First-principles data

Cd2Hg3S3Se2 in R-3m
functional: vdW-DF
remark: doubtful: it includes the strain energy of another functional's geometry
formation energy: -0.34 eV atom⁻¹

Y2Zn2Pb in P4/mbm
functional: r²SCAN
formation energy: -0.52 eV atom⁻¹

YAg2Si2 in No. 139
functional: PET-OMAD-S (machine-learned potential)
remark: without LO-TO splitting
top zone-centre optical mode: 497 1/cm

ZrCu2Pb in No. 194
functional: HSE06
remark: doubtful: it includes the strain energy of another functional's geometry
formation energy: -0.13 eV atom⁻¹